(2×2)-O_hcp/Ru(0001) at θ_O = 0.25, surface O atom (bonded to 3 Ru, and to Ga of the adsorbate; level with the adsorbate-free surface's top heavy atom) beside intact adsorbed GaMe3, at a coverage of 0.99/nm²
functional: r2SCAN+rVV10
remark: at best metastable, as a reacted form is lower
length of the shortest oxygen–ruthenium bond: 2.04 angstrom
longest O–Ru bond length: 2.05 angstrom
bond length between surface O and adsorbate Ga: 2.12 angstrom